## AlIn<sub>2</sub>As<sub>2</sub>Sb (P3m1), P = 2 GPa
PET-MAD-S 1.6 (machine-learned potential) results
remark: without LO-TO splitting
highest phonon wavenumber at q = 0 (without LO–TO splitting): 332 cm-1

## PbSnBi2 (R3m)
r²SCAN+rVV10 results
D(E) averaged from about 0.2 eV below to about 0.2 eV above E<sub>F</sub>: 0.277 states/eV per atom
mean carrier speed at the Fermi energy: 3.613 10⁵ m/s

## HgZnSeTe (R3m)
DFT-PBEsol results
C<sub>44</sub>: 16.39 GPa
isotropic Poisson ratio (VRH): 0.342
speed of sound (longitudinal, polycrystalline): 3.206 km s⁻¹
transverse elastic wave velocity in the polycrystal: 1.569 km s⁻¹
Debye temperature derived from elastic moduli: 172.1 K

## HgZn5Te6 (Cm)
Stillinger-Weber (force field) results
mean atomic volume: 29 Å³ per atom

## magnesium tin oxide MgSn<sub>3</sub>O<sub>4</sub> (P4mm)
rVV10 results
CBM effective mass: 0.50 m_0

## AlMn<sub>2</sub>B<sub>2</sub> MAB phase, +1% uniaxial strain parallel to [100]
DFT-PBE results
magnetic moment: 0.1 μB per atom

## BN (F-43m)
DFT-PBEsol results
ρ: 3.520 g/cm³
average nearest-neighbor distance: 1.561 Å
a-axis length: 3.605 Å
shortest B nearest-neighbor distance: 1.561 Å
experiment: density = 3.45 g/cm³ (zincblende, experimental, not X-ray), a = 3.62 Å (cubic)

## TaWS2Se2 (P-6m2), +1.6% uniaxial strain along [11-20], other dimensions held
DFT (LDA) results
D(E) averaged from about 0.2 eV below to about 0.2 eV above E<sub>F</sub>: 0.441 states/eV per atom

## AlGa<sub>3</sub>Sb<sub>2</sub>As<sub>2</sub> (P-4m2)
DFT-PBEsol results
C<sub>33</sub>: 92.10 GPa
C<sub>44</sub>: 42.58 GPa
m<sub>h</sub>* (harmonic average over directions): 0.061 m_0

## FeRbSi<sub>3</sub>O<sub>8</sub> (C2)
PBE+U results
calculated gap between occupied and unoccupied bands at the sampled k-points (may overestimate the band gap, reported as 0 below 0.1 eV): 3.40 eV

## indium aluminum phosphide InAl<sub>2</sub>P<sub>3</sub> (I-4m2)
GFN1-xTB (tight binding) results
Voigt–Reuss–Hill shear modulus: 31.32 GPa
Hill-averaged Young's modulus: 81.80 GPa
C<sub>11</sub>: 118.7 GPa
C<sub>12</sub>: 37.09 GPa
C<sub>13</sub>: 56.94 GPa
C<sub>33</sub>: 93.81 GPa

## ZnPbSeTe (P3m1)
DFT-PBE results
remark: without LO-TO splitting
highest phonon wavenumber at q = 0 (without LO–TO splitting): 210 cm-1